First-principles data

## skutterudite LaPt4Ge12, cell and coordinates from the r²SCAN meta-GGA
LAK results
mean Fermi velocity: 4.51 ×10⁵ m/s

## the reaction CH3OH* → CH2OH* + H* on Co(0001)
r2SCAN+rVV10//rev-vdW-DF2 results
remark: the same calculation in rev-vdW-DF2 missed its lab check
activation barrier from the adsorbed reactant: 0.94 eV
energy of the transition state relative to the gas-phase reactant: 0.24 eV

## low-cristobalite SiO2 (101) facet terminated by single silanols at 4.9/nm², N atom (in C4H12NOSi; bonded to 2 C and Si; accepting an H bond from O) of the adsorbed product of the step O-SiH2(NEt2)* + N2O → O-SiH(NEt2)(OH)* + N2 (earlier: SiH2(NEt2)2 binds at O-H and loses NEt2 as HNEt2), adsorbed at a surface density of 0.61 × 10¹⁴ per cm²
r2SCAN ΔSCF on r2SCAN+rVV10 geometries results
remark: its lab check passed, but had no case like this; the product may have lower forms
core-level N 1s binding energy (from the vacuum level of the adsorbate-free surface, calibrated to one measured line): 403.99 eV

## reaction RuOF4(g) + 4/3 BH3(g) → Ru(s) + 4/3 BF3(g) + H2(g) + H2O(g)
rev-vdW-DF2 results
remark: this method missed its lab check, putting depositions too far uphill
electronic reaction energy: -10.26 eV
reaction free energy with each gas at 1 bar (200 °C): -10.65 eV
reaction free energy with each gas at 1 bar (300 °C): -10.76 eV
reaction free energy with each gas at 1 bar (400 °C): -10.86 eV

## the reaction RhCl3* + B* → RhCl2* + BCl* on Rh(111)
r2SCAN+rVV10//rev-vdW-DF2 results
remark: the same calculation in rev-vdW-DF2 missed its lab check; the slab's lower magnetic state isn't used
activation barrier from the separately adsorbed reactants: 0.48 eV

## amorphous InZnO_x (In/Zn = 1/3), In atom (neighbours O at 2.05, 2.06 and 2.11 Å; nearest metal Zn at 3.16 Å; 1.77 Å from the defect) with the most spin in its sphere at an O vacancy (charge +1; the missing O was bonded to 2 In and 2 Zn; nearest metals In at 1.8 Å, In at 2.3 Å, Zn at 2.5 Å, Zn at 2.9 Å and Zn at 2.9 Å)
HSE06 on r2SCAN geometries results
remark: a learned potential made the glass; it may ionize in a larger cell; this form is never the stable one in HSE06
net s spin on the atom (in its PAW sphere): 0.097 electrons
net p spin on the atom (in its PAW sphere): 0.064 electrons
net d spin on the atom (in its PAW sphere): 0.014 electrons

## amorphous phase of InGaZnO4 (270 K/ps quench), In atom (bonded to 6 O; 2.68 Å from the defect) at an O vacancy holding one H (charge +1; as H on metal; the missing O was bonded to 2 In and 2 Zn; nearest metals Zn at 1.8 Å, Zn at 1.8 Å, In at 2.6 Å, In at 2.7 Å and Ga at 2.8 Å)
r²SCAN results
remark: not checked against measurements; a learned potential made the glass; without the cell's charged background, about 0.2 eV higher per unit of positive charge; with the core hole its sign may differ
initial-state In 1s binding-energy shift (relative to its element's mean in the defect-free film): 0.15 eV
initial-state In 1s binding-energy shift (relative to the same atom without the defect): 0.16 eV

## bond scission in MoF4* yielding MoF3* + F* on hexagonal MoSi2(10-11) terminated by Si atoms
harmonic transition-state theory on rev-vdW-DF2 results
remark: this method missed its lab check on barriers; the surface itself rearranges
log10 of the forward rate constant in s⁻¹ (200 °C): 10.5
log10 of the forward rate constant in s⁻¹ (300 °C): 11.1
log10 of the forward rate constant in s⁻¹ (400 °C): 11.5

## clean (111) facet of Cu, H2 adsorbed on a full inhibitor layer of ethanol (bound by EtOH → C2H5O* + ½ H2; 4.7 per nm²), simulation cell cross-section 1.48 nm²
r2SCAN+rVV10 results
change in the cell's dipole moment on adsorption (positive if its positive end points outward): 0.01 e Å
change in work function on adsorption: 0.00 eV
zero-point correction to the adsorption energy: 0.03 eV
harmonic entropy of adsorption (250 °C, 1 bar): -55 J/(mol K)

## reaction in which HOCl oxidizes the Si-Si bond of the silicon model cluster SiH2(SiH3)-SiH3 in water, single-step oxidation in 1 M etchant, 3 extra water molecules treated explicitly
r2SCAN-D4/SMD//B3LYP-D4 results
remark: this method missed its lab check
Gibbs energy of the reactant complex relative to the separated reactants (25 °C): 29.4 kJ/mol
Gibbs energy of the transition state relative to the separated reactants (2 Si-O bonds form, Si-Si breaks, O-Cl breaks and 2 H transfers, 25 °C): 70.7 kJ/mol
Gibbs energy of the product complex relative to the separated reactants (25 °C): -390.1 kJ/mol

## hydroxylated rutile-phase SnO2(110) bearing 4.7 terminal and 4.7 bridging OH groups per nm², reaction O-H* + O-Sn(NMe2)3* → (O)2Sn(NMe2)2* + HNMe2 (later ligand exchange; following O-H* + Sn(NMe2)4 → O-Sn(NMe2)3* + HNMe2; the grafted Sn is bonded to one O and one OH of the surface), periodic surface cell, 1.29 nm²
RPBE//r2SCAN+rVV10 results
remark: r2SCAN+rVV10 missed its lab check on barriers; a lower path may exist; other bonds change too; sensitive to the slab's thickness
reverse barrier (from the adsorbed products): 0.54 eV
overall barrier (largest rise from any state to a later one, desorption included): 0.30 eV

## Ni segregated at the Σ5 (310)[001] symmetric tilt grain boundary in fcc Ag, one segregated atom for every 1.07 nm² of boundary
GGA-PBEsol results
remark: only its sign in r2SCAN was checked against measurements
Rice-Wang change in the work of separation per solute atom (negative if embrittling) (solute at its most stable site on either fracture surface): 0.25 eV

## vacuum-separated HfO2 (111) slab containing 5 cation planes and constructed from the cubic structure (space group Fm-3m), clean surface, symmetry-constrained
r2SCAN+rVV10 results
remark: not checked against measurements; keeps its phase only while its symmetry is held
surface stress along the cell's 7.13 Å edge (positive if tensile): 6.21 N/m
surface stress perpendicular to the cell's 7.13 Å edge (positive if tensile): 6.20 N/m
magnitude of the shear surface stress along the cell's 7.13 Å edge: 0.01 N/m

## wurtzite-structure Al0.75Sc0.25N with 8.33% of its cation sites occupied by Ga, (0001) layer, 0% biaxial strain, one quasi-random Al32Sc12Ga4N48 structure, lowest polarization-inversion path found with no constraint on the path, 48 formula units
HSE06 on r2SCAN+rVV10 geometries results
remark: not checked against measurements
switching barrier: 73.9 meV per formula unit

## beta-Si3N4 [P63/m], B on Si's site next to a vacancy of N, in its lowest form at each charge
HSE results
remark: not checked against measurements
relaxation volume (charge 0): -8.4 Å³
slope of the formation energy with tensile biaxial strain in the (001) plane (charge 0): 144 meV/%
slope of the formation energy with tensile strain under uniaxial stress along [100] (charge 0, minimum over orientations): -37 meV/%
slope of the formation energy with tensile strain under uniaxial stress along [100] (charge 0, maximum over orientations): 151 meV/%

## O atom loss from gaseous Ni(O)H to form NiH
PBE0-D3(BJ)//ωB97X-D3(BJ) results
remark: not checked against measurements; a ground state's spin is unsure
bond dissociation energy at 0 K: 3.00 eV